Computed values

| formula | space group | system | theory | result |
|---|---|---|---|---|
| SiAsS | P1̄, No. 2 | - | r2SCAN+rVV10 | field gradient Vzz (S) -13.0 ×10²¹ V/m²; field gradient's asymmetry (S) 0.53; quadrupole coupling size (S) 21.8 MHz; highest NQR line (S) 11.4 MHz |
| Sr₂NH | Fd3̄m, No. 227 | - | r2SCAN | nearest neighbours (Sr–N) 2.59 Å; nearest neighbours (Sr–H) 2.82 Å |
| Sr₃Al₂ZrO₈ | P3̄m1, No. 164 | - | r2SCAN shifted to the HSE06 gap | refractive index at 589 nm (across c) 1.84; refractive index at 589 nm (along c) 1.88 |
| ZrCo6Al5 | Cmmm | - | r2SCAN | largest spin moment within a sphere 0.82 μB |
| NbMn₂P₁₂ | C2/c, No. 15 | - | r2SCAN | largest spin moment within a sphere 0.48 μB |
| Zr₃Zn₃Al | Imm2, No. 44 | - | r2SCAN | plasma frequency 3.40 eV; rms Fermi velocity 3.34 ×10⁵ m/s; resistivity times mean free path 16.5 ×10⁻¹⁶ Ω m²; lowest plasma frequency 1.94 eV; highest plasma frequency 4.80 eV; resistivity times mean free path along best axis 8.72 ×10⁻¹⁶ Ω m² |
| Rb₃(O₂)F₅ | Cc, No. 9 | - | r2SCAN | nearest neighbours (O–O) 1.20 Å; nearest neighbours (F–F) 1.97 Å; nearest neighbours (Rb–F) 2.69 Å |
| Mg3Zn2Sn | P4/mmm | 119Sn Mössbauer spectrum | r2SCAN | isomer shift against CaSnO3 or SnO2 (Sn) 2.50 mm/s; quadrupole splitting (Sn) 0.49 mm/s; field gradient Vzz (Sn) -5.87 ×10²¹ V/m²; field gradient's asymmetry (Sn) 0.00 |